Compound & Case & Method & Remark & Result \\
\hline
amorphous InGaZnO_x (In/Ga/Zn molar ratio 1/3/6) & O atom (neighbours Zn at 2.03 Å (which has 4 O), Zn at 2.03 Å (4 O), In at 2.14 Å (5 O), In at 2.19 Å (4 O); 3.0 Å from the defect) at an O vacancy holding one H (charge 0; as H on metal; the missing O was bonded to 3 In and 1 Zn; nearest metals Zn at 2.3 Å, In at 2.3 Å, In at 2.3 Å, In at 2.6 Å and In at 3.0 Å) & LAK on r2SCAN geometries & a learned potential made the glass; it may ionize in a larger cell; this form is never the stable one in HSE06 & net s spin on the atom (in its PAW sphere) 0.019 electrons; net p spin on the atom (in its PAW sphere) 0.055 electrons \\
amorphous InGaZnO_x (In/Ga/Zn molar ratio 3/2/1) & Zn atom (neighbours O at 1.98, 2.01, 2.09 and 2.28 Å; H at 1.74 Å; nearest metal Ga at 3.19 Å; 1.74 Å from the defect) at an O vacancy with one H 2.8 Å away (charge 0; as H on metal; the missing O was bonded to 1 In, 1 Ga and 2 Zn; the metals nearest to the vacant site are Ga at 2.0 Å, In at 2.0 Å, Zn at 2.2 Å, Zn at 2.5 Å and In at 3.6 Å) & HSE06 on r2SCAN geometries & a learned potential made the glass; it may ionize in a larger cell; this form is never the stable one in HSE06 & net s spin on the atom (in its PAW sphere) -0.003 electrons; net p spin on the atom (in its PAW sphere) 0.002 electrons; net d spin on the atom (in its PAW sphere) 0.009 electrons \\
amorphous Ga2O3 & O atom (neighbours Ga at 1.87 Å (which has 5 O), Ga at 1.90 Å (5 O), Ga at 2.09 Å (4 O), Ga at 2.11 Å (5 O); 2.28 Å from the defect) at an O vacancy holding one H (charge 0; as H on metal; the missing O was bonded to 3 Ga; nearest metals Ga at 1.6 Å, Ga at 1.8 Å, Ga at 2.3 Å, Ga at 3.3 Å and Ga at 3.7 Å) & LAK on r2SCAN geometries & a learned potential made the glass; this form is never the stable one in HSE06 & net s spin on the atom (in its PAW sphere) 0.012 electrons; net p spin on the atom (in its PAW sphere) 0.061 electrons \\
a-InGaZnO$_{4}$ & In atom (neighbours O at 2.05, 2.11, 2.15, 2.17, 2.31 and 2.59 Å; nearest metal Zn at 3.06 Å; 5.27 Å from the defect) at an O vacancy holding one H (charge 0; as H on metal; the missing O was bonded to 1 In, 1 Ga and 1 Zn; nearest metals Ga at 1.9 Å, Zn at 1.9 Å, In at 2.5 Å, Ga at 2.6 Å and In at 2.9 Å) & LAK on r2SCAN geometries & a learned potential made the glass; it may ionize in a larger cell; this form is never the stable one in HSE06 & net s spin on the atom (in its PAW sphere) 0.004 electrons; net p spin on the atom (in its PAW sphere) 0.002 electrons; net d spin on the atom (in its PAW sphere) 0.000 electrons \\
a-In-Ga-O (cation ratio In:Ga = 3:1) & In atom (neighbours O at 2.03, 2.09, 2.13 and 2.24 Å; nearest metal In at 2.90 Å; 2.02 Å from the defect) at an O vacancy with one H 3.4 Å away (charge 0; as H on metal; the missing O was bonded to 2 In and 1 Ga; the metals nearest to the vacant site are In at 2.0 Å, In at 2.1 Å, In at 3.4 Å, In at 3.5 Å and In at 3.7 Å) & LAK on r2SCAN geometries & a learned potential made the glass; this form is never the stable one in HSE06 & net s spin on the atom (in its PAW sphere) 0.050 electrons; net p spin on the atom (in its PAW sphere) 0.058 electrons; net d spin on the atom (in its PAW sphere) 0.012 electrons \\
amorphous InGaZnO_x (In/Ga/Zn molar ratio 3/1/2) & Ga atom (neighbours O at 1.85, 1.94, 1.97, 1.99 and 2.04 Å; nearest metal Ga at 2.84 Å; 4.25 Å from the defect) at an O vacancy with one H 3.6 Å away (charge 0; as H on metal; the missing O was bonded to 3 In and 1 Ga; the metals nearest to the vacant site are Zn at 1.7 Å, Ga at 1.8 Å, In at 2.5 Å, Zn at 2.9 Å and Zn at 3.5 Å) & LAK on r2SCAN geometries & a learned potential made the glass; this form is never the stable one in HSE06 & net s spin on the atom (in its PAW sphere) 0.002 electrons; net p spin on the atom (in its PAW sphere) 0.002 electrons; net d spin on the atom (in its PAW sphere) 0.000 electrons \\
a-In-Zn-O (cation ratio In:Zn = 1:3) & O atom (neighbours Zn at 1.88 Å (which has 3 O), Zn at 1.92 Å (4 O), Zn at 1.98 Å (4 O); 3.53 Å from the defect) at an O vacancy holding one H (charge 0; as H on metal; the missing O was bonded to 1 In and 3 Zn; nearest metals Zn at 1.6 Å, In at 2.1 Å, Zn at 2.1 Å, Zn at 2.1 Å and Zn at 3.1 Å) & r2SCAN meta-GGA & a learned potential made the glass; it may ionize in a larger cell; this form is never the stable one in HSE06 & net s spin on the atom (in its PAW sphere) 0.004 electrons; net p spin on the atom (in its PAW sphere) 0.048 electrons \\
amorphous InGaZnO_x (In/Ga/Zn molar ratio 2/1/3) & Zn atom (neighbours O at 1.98, 1.98 and 2.00 Å; H at 1.62 Å; nearest metal Zn at 2.71 Å; 1.62 Å from the defect) at an O vacancy with one H 2.9 Å away (charge 0; as H on metal; the missing O was bonded to 3 In; the metals nearest to the vacant site are In at 2.1 Å, In at 2.5 Å, In at 2.6 Å, Ga at 2.7 Å and Ga at 3.1 Å) & r2SCAN meta-GGA & a learned potential made the glass; the structure isn't a minimum in HSE06; it may ionize in a larger cell; this form is never the stable one in HSE06 & net s spin on the atom (in its PAW sphere) 0.002 electrons; net p spin on the atom (in its PAW sphere) 0.005 electrons; net d spin on the atom (in its PAW sphere) 0.002 electrons \\